ZnNiPtTi (No. 119); MACE-MPA-0 (machine-learned potential); shear modulus (Hill average): 60.97 GPa; Young's modulus (Hill average): 164.2 GPa; elastic constant C11: 224.2 GPa; elastic constant C12: 141.0 GPa; elastic constant C13: 162.2 GPa; elastic constant C33: 235.0 GPa
Be2Si2Bi3Sb (C2); PET-OMAD-S (machine-learned potential); lowest optical phonon at the zone centre (negative if imaginary): 57.46 cm⁻¹